We ran r2SCAN on the Σ19 (116)[1-10] symmetric tilt grain boundary in rock-salt MgO (remark: from thin grains and few k-points, so it can be tenths of an eV off) and found that its highest occupied level relative to the bulk valence band maximum is 0.77 eV and its lowest empty level relative to the bulk conduction band minimum is -1.73 eV.
When the Σ3 (110) twist grain boundary in diamond-cubic Si is calculated with r2SCAN (remark: from thin grains and few k-points, so it can be tenths of an eV off), the highest occupied level relative to the bulk valence band maximum is -0.05 eV and the lowest empty level relative to the bulk conduction band minimum is 0.13 eV.